Simulation summary

Calculations on Ru self-diffusion along the (21-31) twin boundary in hcp Ru with DFT-r2SCAN (remark: this method missed its lab check) yield an Em(V_Ru) along [-12-1-3] of 1.05 eV, a migration barrier of the Ru vacancy (in the plane, perpendicular to [-12-1-3]) of 1.05 eV, a migration energy of the Ru self-interstitial atom (SIA) in the [-12-1-3] direction of 0.59 eV and a migration barrier of the Ru self-interstitial (in the plane, perpendicular to [-12-1-3]) of 0.59 eV.
With DFT-r2SCAN, we obtain for Ru self-diffusion along the coincidence interface of Ru(0001) with Si-terminated 3C-SiC(111) (4:3 coincidence cell, rotation angle 30°, SiC strained by 1.4% and 1.4%) (remark: this method missed its lab check; an idealized interface) an Em(V_Ru) along [2-1-10] of 1.63 eV, an Em(V_Ru) along [01-10] of 1.63 eV, a migration energy of the Ru self-interstitial atom (SIA) in the [2-1-10] direction of 1.13 eV and a migration energy of the Ru self-interstitial atom (SIA) in the [01-10] direction of 1.13 eV.